Computed values

N-terminated rock-salt TiN(111) / L12 Al3Sc(111) junction, stack given from the bottom up, 4/1 in-plane cell matching, maximum strain 1.8%, parallel close-packed rows; DFT (r2SCAN) (remark: this method missed its lab check; an idealized interface); work of adhesion (between the lower TiN and the upper Al3Sc) 4.46 J/m²
bcc–hcp heterophase boundary joining Ta(110) to Ru(0001), minimum-energy structure of 3 small models, bottom layer first, surface-cell ratio 9:11, strain ≤ 0.1%, close-packed rows misoriented by 5°, random exchange of about 50 at.% between the two interface planes; RPBE (remark: the same calculation in r2SCAN missed its lab check; the mixing is imposed, and needn't be stable); work of adhesion (between the lower Ta and the upper Ru, including the energy of unmixing) 5.05 J/m²
fcc Cu(111)–C40 TaSi2(0001) contact, stack order bottom → top, 13:4 coincidence-lattice match, strained by at most 2.4%, twist angle 14° between consecutive crystals' close-packed rows; DFT (r2SCAN) (remark: this method missed its lab check; an idealized interface); work of adhesion (between the lower Cu and the upper TaSi2) 2.81 J/m²
coincidence interface of Ir(111) with Ti-terminated TiN(111), commensurate 16:13 interface supercell, rotated 13.9°, TiN strained 0.8%/0.8%; RPBE (remark: the same calculation in r2SCAN missed its lab check; an idealized interface); work of adhesion 4.98 J/m²